Computed values

When the gas-phase abstraction Ru(cod)(CO)3 + Cl → Ru(cyclo[CH2CH2CHCHCH2CHCHCH])(CO)3 + HCl (cod: 1,5-cyclooctadiene) is calculated with r²SCAN-D4//ωB97X-D3(BJ) (remark: the same calculation in ωB97M-V missed its lab check on activation energies), the H(TS) − H(separated reactants) at 298 K on the doublet (S = 1/2) surface is -88.6 kJ mol⁻¹. We ran r²SCAN-D4//ωB97X-D3(BJ) on the bimolecular oxidative-addition reaction between RhCl(CO)(g) and H2S(g) producing RhH(SH)Cl(CO)(g) (remark: the same calculation in ωB97M-V missed its lab check on activation energies) and found that its H(TS) − H(separated reactants) at 298 K on the singlet (S = 0) surface is -116.3 kJ mol⁻¹. When the gas-phase protolysis TaH2Cp2I + HI → TaHCp2I2 + H2 is calculated with PBE0-D3(BJ)//ωB97X-D3(BJ) (remark: the same calculation in ωB97M-V missed its lab check on activation energies), the H(TS) − H(separated reactants) at 298 K on the singlet (S = 0) surface is 25.7 kJ mol⁻¹. We ran PBE0-D3(BJ)//ωB97X-D3(BJ) on the reaction of Al(C2H5)2F with HF to form Al(C2H5)F2 and C2H6 in the gas phase (remark: the same calculation in ωB97M-V missed its lab check on activation energies) and found that its H(TS) − H(separated reactants) at 298 K on the singlet (S = 0) surface is -30.5 kJ mol⁻¹.